MnRhCoSi [F-43m] (-3% biaxial strain in the (001) plane, other dimensions held) was studied in HSE12, where its magnetization M equals 1.26 μ_B/atom.